DFT results

- In2GaAlSb4 in Pmm2: PBEsol Debye temperature from elastic constants 219.8 K
- Pd2AuCu3Sn6 in R3: PET-MAD-S 1.6 (machine-learned potential) Debye temperature from elastic constants 203.2 K
- Zr3TiO8 in C222: PBE Debye temperature from elastic constants 429.5 K
- NbHf2VO8 in C222: MACE-MPA-0 (machine-learned potential) Debye temperature from elastic constants 345.5 K
- In2Al2P3As in Cmm2: GFN1-xTB (tight binding) Debye temperature from elastic constants 281.9 K
- SnPb2GeSe2S2 in Pm: SevenNet-0 (machine-learned potential) Debye temperature from elastic constants 150.4 K
- Cs3RbWSeO6 in P3: PET-OMat-S+D3(BJ) (machine-learned potential) Debye temperature from elastic constants 135.4 K
- Al2AsPO8 in I-4: MACE-MPA-0+D3(BJ) (machine-learned potential) Debye temperature from elastic constants 363.0 K